DFT results

With BEEF-vdW on rev-vdW-DF2 geometries, we obtain for an ordered monolayer of the carboxylic acid C5H10O2 (R-COOH → RCOO* + ½ H2, R = butyl) on bare Ta(110) (3.72 molecules per nm², 2 per cell) (remark: not checked against measurements; a carboxylate has bent over, and binds through its carbon too) a SAM formation energy per molecule vs the unfunctionalized surface and gas-phase precursor (negative if exothermic) of -2.76 eV.